When OsSi2 (C2/m) is calculated with r2SCAN, the permittivity at 633 nm (ε1) is 20 and the permittivity at 633 nm (ε2) is 2.3.
When C₂₀H₂₀AgF₆N₄Sb (I-4) is calculated with r2SCAN+rVV10, the electron density of states mass is 2.6 m_e, the effective density of conduction states at 300 K is 1.1e+20 per cm³, the distance to the next conduction band is 0.23 eV, the hole density of states mass is 25 m_e, the effective density of valence states at 300 K is 3.2e+21 per cm³ and the distance to the next valence band is 0.27 eV.